A v_Zr⁰ center in C15 V₂Zr (Fd3̄m) (in the vanadium-rich limit, using a cell of 24 atoms) was studied in vdW-DF-cx, where its ΔEf equals 4.13 eV. TaMoN2 (P-3m1) was studied in PBE, where its lattice parameter a equals 2.896 Å and its cell parameter along the c axis equals 5.789 Å. The (110) surface of Ta2MoCo (Fm-3m) (6.6 Å film) was studied in PBEsol, where its average DOS within approximately ±0.2 eV of the Fermi level equals 1.003 states/eV per atom, its spin polarization near the Fermi level equals -0.70 % and its maximum local spin moment equals 0.875 μB. A (100) slab of Cu₂NiCo₃ (C2/m) (8.3 Å thick film) was studied in PBE, where its surface energy equals 1.78 J/m2. An O_N center (next to 3 Al and 1 In) in Al₃InSc₂N₆ (P31m) (on 1 of 18 sublattice sites) was studied in PBE, where its net spin magnetisation per cell equals 0.925 μB and its maximum local spin moment equals 0.412 μB. Within RPBE, Nb₂PbBaO₆ (P4/mmm) is found to have an average DOS within approximately ±0.4 eV of the Fermi level of 0.281 states/eV per atom. Within SCAN, RuC₂ (Pmmn) is found to have an average DOS within approximately ±0.4 eV of the Fermi level of 0.547 states/eV per atom. Within PBE, a (112̄0) slab of FeNi (P6̄m2) (7.4 Å thick film) is found to have an average DOS within approximately ±0.2 eV of the Fermi level of 1.013 states/eV per atom and a maximum local spin moment of 3.046 μB. A V_Ti⁰ center (next to 6 Te) in Ti₃Se₄Te₂ (P3̄m1) (periodic cell with 36 atoms) was studied in LDA, where its average DOS within approximately ±0.4 eV of the Fermi level equals 0.465 states/eV per atom. zincblende SnSi was studied in GFN1-xTB (tight binding), where its θD from the mean sound velocity equals 257.3 K. Within HSE03, a (001) slab of SnSiO₄ (P4̄2₁m) (11.9 Å thick film) is found to have a computed min. direct gap of 1.409 eV. Within PBEsol, a (0001) slab of dhcp Co (P6₃/mmc) (4.0 Å thick film) is found to have an average DOS within approximately ±0.2 eV of the Fermi level of 0.770 states/eV per atom, a spin polarization near the Fermi level of -59.34 % and a maximum local spin moment of 1.757 μB.